{"formula": "monoclinic Ca2ZrTiO6", "sg": "#14", "case": "negative charge carriers (e⁻)", "xc": "HSE06 + spin-orbit coupling", "thermopower at 900 K for a doping level of 1e+18 cm⁻³ [uV/K]": -779, "thermopower at 900 K for a doping level of 1e+19 cm⁻³ [uV/K]": -581, "thermopower at 900 K for a doping level of 1e+20 cm⁻³ [uV/K]": -385, "thermopower at 900 K for a doping level of 1e+21 cm⁻³ [uV/K]": -197}
{"formula": "orthorhombic Hg3CdTe4", "sg": "#31", "case": "negative charge carriers (e⁻)", "xc": "r²SCAN + spin-orbit coupling", "remark": "The undoped crystal's own electrons and holes change the coefficient by 10 μV/K or more up to 10¹⁸ per cm³ at 300 K, up to 10¹⁸ at 600 K and up to 10¹⁹ at 900 K, and the second set's often at heavier doping and lower temperature too. Those values hang on the gap, and on giving electrons and holes the same relaxation time. r2SCAN can close a real gap", "thermopower at 900 K for a doping level of 1e+18 cm⁻³ [uV/K]": -74, "thermopower at 900 K for a doping level of 1e+19 cm⁻³ [uV/K]": -92}
{"formula": "rhombohedral Ge2SeS", "sg": "#160", "case": "hole carriers", "xc": "r²SCAN + spin-orbit coupling", "remark": "The undoped crystal's own electrons and holes change the coefficient by 10 μV/K or more up to 10¹⁹ per cm³ at 600 K and up to 10²⁰ at 900 K, and the second set's often at heavier doping and lower temperature too. Those values, of which some even have their sign reversed, hang on the gap, and on giving electrons and holes the same relaxation time. r2SCAN usually makes a gap too narrow. HSE06 gives these bands a gap of 0.64 eV", "thermopower at 900 K for a doping level of 1e+18 cm⁻³ [uV/K]": -62, "thermopower at 900 K for a doping level of 1e+19 cm⁻³ [uV/K]": 59, "thermopower at 900 K for a doping level of 1e+20 cm⁻³ [uV/K]": 191, "thermopower at 900 K for a doping level of 1e+21 cm⁻³ [uV/K]": 60}
{"formula": "SnNbF7", "sg": "P21/m", "case": "electrons", "xc": "r²SCAN + spin-orbit coupling", "remark": "The electrons are so heavy that they may hop rather than move in bands, which the calculation assumes", "thermopower at 900 K for a doping level of 1e+18 cm⁻³ [uV/K]": -857, "thermopower at 900 K for a doping level of 1e+19 cm⁻³ [uV/K]": -659, "thermopower at 900 K for a doping level of 1e+20 cm⁻³ [uV/K]": -460, "thermopower at 900 K for a doping level of 1e+21 cm⁻³ [uV/K]": -261}
{"formula": "monoclinic Rb2C6O4Br2·2H2O", "sg": "#14", "case": "negative charge carriers (e⁻)", "xc": "r²SCAN + spin-orbit coupling", "remark": "The undoped crystal's own electrons and holes change the coefficient by 10 μV/K or more up to 10¹⁸ per cm³ at 900 K, and the second set's often at heavier doping and lower temperature too. Those values hang on the gap, and on giving electrons and holes the same relaxation time. r2SCAN usually makes a gap too narrow. HSE06 gives these bands a gap of 2.29 eV; The electrons are so heavy that they may hop rather than move in bands, which the calculation assumes", "thermopower at 900 K for a doping level of 1e+18 cm⁻³ [uV/K]": -722, "thermopower at 900 K for a doping level of 1e+19 cm⁻³ [uV/K]": -574, "thermopower at 900 K for a doping level of 1e+20 cm⁻³ [uV/K]": -375, "thermopower at 900 K for a doping level of 1e+21 cm⁻³ [uV/K]": -166}
{"formula": "orthorhombic SiAs2", "sg": "Pbam", "case": "electrons", "xc": "HSE06 + spin-orbit coupling", "thermopower at 900 K for a doping level of 1e+18 cm⁻³ [uV/K]": -682, "thermopower at 900 K for a doping level of 1e+19 cm⁻³ [uV/K]": -485, "thermopower at 900 K for a doping level of 1e+20 cm⁻³ [uV/K]": -296, "thermopower at 900 K for a doping level of 1e+21 cm⁻³ [uV/K]": -138}
{"formula": "tetragonal In2SnTe", "sg": "#122", "case": "hole carriers", "xc": "HSE06 + spin-orbit coupling", "thermopower at 900 K for a doping level of 1e+18 cm⁻³ [uV/K]": -87, "thermopower at 900 K for a doping level of 1e+19 cm⁻³ [uV/K]": 187, "thermopower at 900 K for a doping level of 1e+20 cm⁻³ [uV/K]": 222, "thermopower at 900 K for a doping level of 1e+21 cm⁻³ [uV/K]": 89}
{"formula": "B1 ScN", "case": "negative charge carriers (e⁻)", "xc": "r²SCAN + spin-orbit coupling", "remark": "The undoped crystal's own electrons and holes change the coefficient by 10 μV/K or more up to 10¹⁹ per cm³ at 600 K and up to 10¹⁹ at 900 K, and the second set's often at heavier doping and lower temperature too. Those values hang on the gap, and on giving electrons and holes the same relaxation time. r2SCAN usually makes a gap too narrow. HSE06 gives these bands a gap of 0.91 eV", "thermopower at 900 K for a doping level of 1e+18 cm⁻³ [uV/K]": -94, "thermopower at 900 K for a doping level of 1e+19 cm⁻³ [uV/K]": -174, "thermopower at 900 K for a doping level of 1e+20 cm⁻³ [uV/K]": -205, "thermopower at 900 K for a doping level of 1e+21 cm⁻³ [uV/K]": -73}
{"formula": "monoclinic LiBa2B5O10", "sg": "#11", "case": "hole carriers", "xc": "HSE06 + spin-orbit coupling", "thermopower at 900 K for a doping level of 1e+18 cm⁻³ [uV/K]": 800, "thermopower at 900 K for a doping level of 1e+19 cm⁻³ [uV/K]": 601, "thermopower at 900 K for a doping level of 1e+20 cm⁻³ [uV/K]": 403, "thermopower at 900 K for a doping level of 1e+21 cm⁻³ [uV/K]": 206}
{"formula": "cubic La3Au3Sb4", "sg": "#220", "case": "hole carriers", "xc": "HSE06 + spin-orbit coupling", "thermopower at 900 K for a doping level of 1e+18 cm⁻³ [uV/K]": -125, "thermopower at 900 K for a doping level of 1e+19 cm⁻³ [uV/K]": 451, "thermopower at 900 K for a doping level of 1e+20 cm⁻³ [uV/K]": 319, "thermopower at 900 K for a doping level of 1e+21 cm⁻³ [uV/K]": 134}
{"formula": "tetragonal La5GaSe8", "sg": "#82", "case": "hole carriers", "xc": "HSE06 + spin-orbit coupling", "thermopower at 900 K for a doping level of 1e+18 cm⁻³ [uV/K]": 668, "thermopower at 900 K for a doping level of 1e+19 cm⁻³ [uV/K]": 470, "thermopower at 900 K for a doping level of 1e+20 cm⁻³ [uV/K]": 273, "thermopower at 900 K for a doping level of 1e+21 cm⁻³ [uV/K]": 87}
{"formula": "orthorhombic HfGeTe4", "sg": "#36", "case": "negative charge carriers (e⁻)", "xc": "HSE06 + spin-orbit coupling", "thermopower at 900 K for a doping level of 1e+18 cm⁻³ [uV/K]": -178, "thermopower at 900 K for a doping level of 1e+19 cm⁻³ [uV/K]": -420, "thermopower at 900 K for a doping level of 1e+20 cm⁻³ [uV/K]": -253, "thermopower at 900 K for a doping level of 1e+21 cm⁻³ [uV/K]": -94}
{"formula": "triclinic RbSbBrF3", "sg": "#2", "case": "negative charge carriers (e⁻)", "xc": "r²SCAN + spin-orbit coupling", "thermopower at 900 K for a doping level of 1e+18 cm⁻³ [uV/K]": -683, "thermopower at 900 K for a doping level of 1e+19 cm⁻³ [uV/K]": -485, "thermopower at 900 K for a doping level of 1e+20 cm⁻³ [uV/K]": -290, "thermopower at 900 K for a doping level of 1e+21 cm⁻³ [uV/K]": -115}
{"formula": "In4GeSb2Te", "sg": "I-42m", "case": "holes", "xc": "r²SCAN + spin-orbit coupling", "remark": "The undoped crystal's own electrons and holes change the coefficient by 10 μV/K or more up to 10¹⁹ per cm³ at 300 K, up to 10¹⁹ at 600 K and up to 10¹⁹ at 900 K, and the second set's often at heavier doping and lower temperature too. Those values, of which some even have their sign reversed, hang on the gap, and on giving electrons and holes the same relaxation time. r2SCAN usually makes a gap too narrow. HSE06 gives these bands a gap of 0.22 eV", "thermopower at 900 K for a doping level of 1e+18 cm⁻³ [uV/K]": -57, "thermopower at 900 K for a doping level of 1e+19 cm⁻³ [uV/K]": 84, "thermopower at 900 K for a doping level of 1e+20 cm⁻³ [uV/K]": 198, "thermopower at 900 K for a doping level of 1e+21 cm⁻³ [uV/K]": 88}
{"formula": "monoclinic Sn5SeS4", "sg": "#12", "case": "negative charge carriers (e⁻)", "xc": "HSE06 + spin-orbit coupling", "thermopower at 900 K for a doping level of 1e+18 cm⁻³ [uV/K]": -17, "thermopower at 900 K for a doping level of 1e+19 cm⁻³ [uV/K]": -44, "thermopower at 900 K for a doping level of 1e+20 cm⁻³ [uV/K]": -149, "thermopower at 900 K for a doping level of 1e+21 cm⁻³ [uV/K]": -69}
{"formula": "triclinic BiZn2VO6", "sg": "#2", "case": "hole carriers", "xc": "r²SCAN + spin-orbit coupling", "thermopower at 900 K for a doping level of 1e+18 cm⁻³ [uV/K]": 824, "thermopower at 900 K for a doping level of 1e+19 cm⁻³ [uV/K]": 626, "thermopower at 900 K for a doping level of 1e+20 cm⁻³ [uV/K]": 428, "thermopower at 900 K for a doping level of 1e+21 cm⁻³ [uV/K]": 229}